Task: estimate the RPBE//r2SCAN+rVV10 result for a neutral S atom on N's site in clean AlN(11-20) (1.07 nm² cell) (remark: r2SCAN+rVV10 missed its lab check; the reference has a trapped carrier, so it depends on that one's depth).
Answer: segregation energy from the fifth atomic layer to the surface layer, negative if favorable -3.05 eV, segregation energy from the fifth atomic layer to the second atomic layer (negative if favourable) -1.32 eV, E_seg,5→3 (negative if favorable) -0.69 eV and segregation energy from the fifth atomic layer to the fourth atomic layer (negative if favourable) -0.25 eV

Task: estimate the RPBE//r2SCAN+rVV10 result for a neutral Sc atom on Ga's site in adsorbate-free GaN(11-20) (surface cell area 1.14 nm²) (remark: r2SCAN+rVV10 missed its lab check).
Answer: surface segregation energy from the fifth atomic layer (negative if favorable) -0.63 eV, segregation energy from the fifth to the second atomic layer (negative if favourable) -0.07 eV, seg. energy (5th → 3rd atomic plane, negative if the 3rd is preferred) -0.03 eV and E_seg, L5 → L4 (negative if favorable) 0.02 eV